First-principles data

Within HSE06 on r2SCAN geometries, an O atom (bonded to 1 In, 1 Ga and 1 Zn; 2.82 Å from the defect) at an O vacancy holding one H (charge -1; as H on metal; the missing O was bonded to 1 Ga and 2 Zn; nearest metals Ga at 1.7 Å, Zn at 1.9 Å, Zn at 2.1 Å, Ga at 3.2 Å and Ga at 3.6 Å) in amorphous InGaZnO4 (a-InGaZnO4) (remark: such values missed their lab check; a learned potential made the glass; it may ionize in a larger cell; metals trap two of the electrons, and in HSE06 such forms are almost never as stable as charge +1) is found to have a ¹⁷O NMR quadrupolar coupling parameter C_Q of 5.40 MHz.